Formula & Space group & Case & Functional & Remark & Work function Φ [eV] \\
\hline
plutonium (010) surface & Fddd & thickness t = 9.7 Å & DFT (r2SCAN) & - & 3.2 \\
beta-TiCu3 (100) surface & - & thickness t = 8.5 Å & DFT-PBEsol & - & 4.6 \\
ZrIrP & P-62m & (10-10) surface, 5.5 Å film & r²SCAN+SOC & - & 3.5 \\
TiRu3Al2 & P4/mmm & (110) surface, 8.5 Å film & GAM & - & 4.5 \\
MnRh2Ga & Fm-3m & (110) surface, 10.6 Å film & HISS & - & 4.6 \\
In3PSb2 & P-3m1 & (11-20) surface, 8.0 Å film & HISS & - & 4.7 \\
Mg5Rh6Sn (010) surface & Cmmm & thickness t = 19.7 Å & HISS & - & 4.3 \\
MoCoSi (110) surface & F-43m & thickness t = 9.7 Å & DFT (LDA) & doubtful & 4.7 \\
Co2ZnAl3 (110) surface & P4/mmm & thickness t = 8.1 Å & MVS & - & 4.5 \\
Sc5Si2Te2 & - & thin (001)-oriented layer, slab thickness of about 11 Å, indexed in the ordered cell, Sc atoms nearest the surface replaced with Ga & HISS & - & 4.1 \\
Zn2InSb2 & P-3m1 & (11-20) surface, 6.5 Å film & r²SCAN+SOC & - & 4.7 \\
CoNiCu4 & P3m1 & (11-20) surface, 3.7 Å film & DFT (r2SCAN) & - & 4.4 \\
Ir4Al & - & thin (100)-oriented layer, approximately 9 Å thick, {310} in cubic notation, with cobalt replacing the outermost iridium & DFT (r2SCAN) & - & 4.7 \\
Au3Sn2Ge2 (001) surface & C2/m & thickness t = 12.5 Å & DFT (r2SCAN) & - & 4.5 \\
Pd2Ni & C2/m & (001) surface, 11.6 Å film & hybrid DFT (HSE06) & - & 4.5 \\
Y3PSe2 & P-3m1 & (11-20) surface, 8.0 Å film & DFT-PBEsol & - & 3.2 \\